Q: What does r²SCAN give for Sn3GeTe4 [#156] (remark: doubtful: it includes the strain energy of another functional's geometry)?
A: The enthalpy of mixing ΔH_mix from the P3m1 end members GeTe and SnTe is 5.529 meV/atom.

Q: What does LDA give for SnGeTe2 [#6] (remark: doubtful: it includes the strain energy of another functional's geometry)?
A: The enthalpy of mixing ΔH_mix from the P3m1 end members GeTe and SnTe is 7.081 meV/atom.